Simulation summary

At the r2SCAN+SOC level, the (010) surface of Y6ZnSe5 (space group C2/m) (12.1 Å film) shows a workfunction of 2.6 eV.